When SrCaCu2Ga2 in P-3m1 is calculated with DFT (r2SCAN), the formation energy is -0.31 eV atom⁻¹.
When YLa2Se3 in #164 is calculated with r2SCAN+rVV10, the formation energy is -2.20 eV atom⁻¹.